Simulation summary

## Ca2La2MgTi3O12 in P21/c, No. 14
r²SCAN shifted to the HSE06 gap results
refractive index (589 nm, nearly ⊥ ab plane): 2.24
refractive index at 589 nm for light polarized along b: 2.26
principal refractive index at 589 nm (10° from a): 2.29

## NaLi2(NH)(NH2) in Pm
r²SCAN shifted to the HSE06 gap results
principal refractive index at 589 nm (43° from a): 1.73
refractive index at 589 nm for light polarized along b: 1.76
index of refraction at 589 nm for light polarized 31° from the c-axis: 1.81

## K2NaBiBr6 in P21/c, No. 14
r²SCAN+rVV10 shifted to the HSE06 gap results
principal refractive index at 589 nm (13° from a): 2.01
index of refraction at 589 nm for light polarized 21° from the c-axis: 2.01
refractive index at 589 nm for light polarized along b: 2.02

## NaAg2EuF8 in I422, No. 97
r²SCAN shifted to the HSE06 gap results
n(E ⊥ c) at 589 nm: 1.65
refractive index nc at 589 nm: 1.75

## AgI2 in P-1
r²SCAN+rVV10 shifted to the HSE06 gap results
principal refractive index at 589 nm (50° from b): 4.53
principal refractive index at 589 nm (42° from b): 2.22
principal refractive index at 589 nm (35° from a): 2.42

## RbTl2ClF2 in P21/m, No. 11
r²SCAN+rVV10 shifted to the HSE06 gap results
index of refraction at 589 nm for light polarized 4° from the c-axis: 1.91
refractive index at 589 nm for light polarized along b: 2.00
refractive index at 589 nm nearly normal to the bc plane: 2.04

## NaTlHgS2 in C2/m, No. 12
r²SCAN+rVV10 shifted to the HSE06 gap results
index of refraction at 589 nm for light polarized 4° from the c-axis: 2.65
refractive index at 589 nm nearly normal to the bc plane: 3.46
refractive index at 589 nm for light polarized along b: 3.84

## CsGdMgSe3 in Cmcm
r²SCAN+rVV10 shifted to the HSE06 gap results
refractive index along the a axis at 589 nm: 2.35
refractive index at 589 nm for light polarized along b: 2.22
refractive index nc at 589 nm: 2.32

## CsTl2PbBr5 in Immm
r²SCAN shifted to the HSE06 gap with spin–orbit coupling results
refractive index along the a axis at 589 nm: 2.38
refractive index at 589 nm for light polarized along b: 2.25
refractive index nc at 589 nm: 2.39

## CdInF3 in C2/m, No. 12
r²SCAN+rVV10 shifted to the HSE06 gap results
refractive index nc at 589 nm: 1.91
refractive index at 589 nm normal to the bc plane: 2.58
refractive index at 589 nm for light polarized along b: 2.89

## Sr4PS2Cl in I4/mmm
r²SCAN+rVV10 shifted to the HSE06 gap results
n(E ⊥ c) at 589 nm: 2.47
refractive index nc at 589 nm: 2.58

## Li2SrI4 in C2/m
r²SCAN+rVV10 shifted to the HSE06 gap results
index of refraction at 589 nm for light polarized 26° from the c-axis: 1.88
principal refractive index at 589 nm (13° from a): 1.89
refractive index at 589 nm for light polarized along b: 1.90

## Tl3AgS2 in C2/m
r²SCAN+rVV10 shifted to the HSE06 gap results
principal refractive index at 589 nm (23° from a): 3.70
refractive index at 589 nm for light polarized along b: 3.78
index of refraction at 589 nm for light polarized 56° from the c-axis: 4.40

## PbSb2O6-type calcium metaantimonate in P-31m, No. 162
r²SCAN shifted to the HSE06 gap results
n(E ⊥ c) at 589 nm: 1.86
refractive index nc at 589 nm: 1.79

## zirconium monosulfide (ZrS) in I41md, No. 109
r²SCAN shifted to the HSE06 gap results
n(E ⊥ c) at 589 nm: 3.11
refractive index nc at 589 nm: 3.77

## C32H26CoF6N4O6 in P-1, No. 2
r²SCAN+rVV10 shifted to the HSE06 gap results
principal refractive index at 589 nm (48° from b): 1.60
principal refractive index at 589 nm (24° from a): 1.74
index of refraction at 589 nm for light polarized 30° from the c-axis: 1.95

## C8H5NO2 in P-1, No. 2
r²SCAN+rVV10 shifted to the HSE06 gap results
principal refractive index at 589 nm (29° from a): 1.54
principal refractive index at 589 nm (40° from b): 2.03
index of refraction at 589 nm for light polarized 45° from the c-axis: 2.76

## BaCoBr4 in I41/amd, No. 141
r²SCAN+U+rVV10 shifted to the HSE06 gap results
n(E ⊥ c) at 589 nm: 1.77
refractive index nc at 589 nm: 1.82

## Au2SnF8 in P-1, No. 2
r²SCAN+rVV10 shifted to the HSE06 gap results
principal refractive index at 589 nm (30° from b): 1.63
index of refraction at 589 nm for light polarized 22° from the c-axis: 1.86
principal refractive index at 589 nm (40° from a): 2.29

## Cs3Tb3NpS8 in R-3m, No. 166
r²SCAN+rVV10 shifted to the HSE06 gap results
n(E ⊥ c) at 589 nm: 2.16
refractive index nc at 589 nm: 2.05

## C11H16Cl2N2OPd in C2, No. 5
r²SCAN+rVV10 shifted to the HSE06 gap results
principal refractive index at 589 nm (4° from a): 1.64
refractive index at 589 nm for light polarized along b: 1.82
refractive index (589 nm, nearly ⊥ ab plane): 1.84

## potassium plumbite (K2PbO2) in P-1, No. 2
r²SCAN shifted to the HSE06 gap results
principal refractive index at 589 nm (30° from b): 2.00
index of refraction at 589 nm for light polarized 47° from the c-axis: 2.04
principal refractive index at 589 nm (26° from a): 2.10

## Rb4VF6 in R-3c
r²SCAN+U shifted to the HSE06 gap results
n(E ⊥ c) at 589 nm: 1.48
refractive index nc at 589 nm: 1.49

## C11H21N3 in Cc, No. 9
r²SCAN+rVV10 shifted to the HSE06 gap results
index of refraction at 589 nm for light polarized 26° from the c-axis: 1.63
refractive index at 589 nm for light polarized along b: 1.66
principal refractive index at 589 nm (29° from a): 1.72

## GaPBr in R-3m, No. 166
r²SCAN+rVV10 shifted to the HSE06 gap results
n(E ⊥ c) at 589 nm: 2.62
refractive index nc at 589 nm: 2.72

## Mn2ZrO6 in C2/m
r²SCAN+U shifted to the HSE06 gap results
index of refraction at 589 nm for light polarized 28° from the c-axis: 2.50
principal refractive index at 589 nm (57° from a): 2.66
refractive index at 589 nm for light polarized along b: 2.87

## HfZr2Pt4Sb4 in I-42m
r²SCAN shifted to the HSE06 gap results
n(E ⊥ c) at 589 nm: 5.34
refractive index nc at 589 nm: 5.21

## KZn2(BO3)Cl2 in R32, No. 155
r²SCAN shifted to the HSE06 gap results
n(E ⊥ c) at 589 nm: 1.56
refractive index nc at 589 nm: 1.58

## LiCr2TaO6 in R3
r²SCAN+U shifted to the HSE06 gap results
n(E ⊥ c) at 589 nm: 2.19
refractive index nc at 589 nm: 2.15

## TmTiO3Cl in C2/m, No. 12
r²SCAN shifted to the HSE06 gap results
index of refraction at 589 nm for light polarized 43° from the c-axis: 2.03
refractive index at 589 nm for light polarized along b: 2.05
principal refractive index at 589 nm (26° from a): 2.10

## Rb2LiCoF6 in Immm, No. 71
r²SCAN+U shifted to the HSE06 gap results
refractive index along the a axis at 589 nm: 1.57
refractive index at 589 nm for light polarized along b: 1.56
refractive index nc at 589 nm: 1.54

## SrSn2GeBr8 in P2/m, No. 10
r²SCAN+rVV10 shifted to the HSE06 gap results
refractive index at 589 nm for light polarized along b: 2.36
principal refractive index at 589 nm (42° from a): 2.46
index of refraction at 589 nm for light polarized 42° from the c-axis: 2.46